Formula & Space group & System & Method & Remark & Result \\
\hline
ScPdNiGa & F-43m & (110) surface, 4.3 Å film & HSE06 & - & vacuum work function 3.45 eV \\
Zr-Cu-Sn compound ZrCuSn & P31m & neutral tin-on-zirconium antisite, 27-atom simulation cell & r2SCAN & - & average outward displacement of the defect's nearest neighbors 0.017 Å; largest displacement of a host atom 0.413 Å \\
MgCd2ZnS4 & R3m & (11-20) surface, 4.0 Å film & PBEsol & - & calculated energy band gap 2.27 eV \\
La3Te2S & P-3m1 & (11-20) surface, 8.6 Å film & r²SCAN+SOC & - & vacuum work function 2.62 eV \\
mercury phosphide (HgP$_2$) & P6$_3$/mmc & (11-20) surface plane, slab thickness = 4.9 Å & r2SCAN & doubtful: it includes the strain energy of another functional's geometry & surface energy per unit area 0.42 J m-2 \\
Zn$_6$S$_5$Se & P1 & neutral interstitial sulfur, 36-atom simulation cell & HSE06 & - & calculated maximum bandgap in the neighbourhood of the Fermi energy 2.512 eV; calculated HOMO-LUMO energy gap ΔE$_{HL}$ 2.512 eV \\
Ti-Nb compound Ti$_3$Nb$_{13}$ & Amm2 & - & PBEsol & - & incompressibility 166 GPa \\
Sc$_4$H$_{11}$F & Cm & neutral vacant hydrogen site (site 7 of 11), 32-atom simulation cell & r2SCAN & doubtful: a label or description may not fit the structure that was computed & average outward displacement of the defect's nearest neighbors -0.226 Å; largest displacement of a host atom 1.794 Å \\
hafnium antimonide (Hf$_2$Sb) & I4/mmm & (001) surface plane, slab thickness = 14.2 Å & r2SCAN & - & calculated energy band gap 0.00 eV \\
InGa2Te4 & I-42m & (101) surface, 16.3 Å film & r2SCAN & - & vacuum work function 5.22 eV \\
MoCoNi2Si5 & I-4m2 & Ti substituting for Mo, 1 in 5 & PBEsol & - & electronic density of states near the Fermi level (within about 0.4 eV) 0.419 states/eV per atom \\
Ti-Ag-In compound TiAgIn & - & (11-20)-oriented slab, ca. 9 Å thick, outermost silver exchanged for magnesium & PBEsol+DMFT & - & largest long-lived d-shell local moment in the paramagnetic state 0.594 μ_B; largest equal-time local magnetic moment of any d shell 1.790 μ_B; m*/m$_{band}$ 1.397 \\
rubidium lithium selenide (RbLiSe) & P4/nmm & (100) surface plane, slab thickness = 16.0 Å & HSE06 & - & calculated energy band gap 2.97 eV \\
Sn$_2$HfSiO$_6$ & R3 & freestanding sheet, number of layers: 4 & HSE06 & doubtful & E$_{vac}$ − E$_{VBM}$ 4.85 eV \\
silver gold indium oxide (Ag$_3$AuIn$_4$O$_8$) & R-3m & - & HSE06 & - & calculated energy band gap 1.73 eV \\
magnesium telluride & R3m & arsenic incorporated on the tellurium sublattice (site 1 of 3), 1/21 substitution & PBEsol & doubtful & energy of substitution 2.12 eV \\